First-principles data

When Li3MnO4 (Pmn21) is calculated with DFT (PBEsol), the Hill-averaged shear modulus G_H is 31.72 GPa, the VRH Young's modulus is 82.19 GPa, the maximum spin magnetic moment on a single atom is 1.480 μ_B and the Poisson's ratio ν_H in the Hill approximation is 0.296.